Simulation summary

DFT (r2SCAN) run on hexagonal Hf2InN in No. 194 finished: volumetric mass density = 12.05 g/cc, cohesive energy E_c = 6.11 eV atom⁻¹, total density of states (TDOS) at E_F = 0.362 per eV per atom